Calculations on Ta on Hf's site next to Y on Hf's site in monoclinic HfO2 [P21/c] (charge -1, spin 1/2, about C1 symmetry, nucleus: Ta with 7 O at 2.00 to 2.24 Å, part of the defect and with the most spin) with DD-PBE0 on HSE06 geometries (remark: transition-metal guests' couplings missed their lab check; much of the isotropic part may be the PAW potential's error; the PAW potential made test molecules' isotropic parts too large; the orbital term is left out, and may be large; the isotropic part lacks core polarization) yield an isotropic ¹⁸¹Ta hyperfine coupling a of -537 MHz.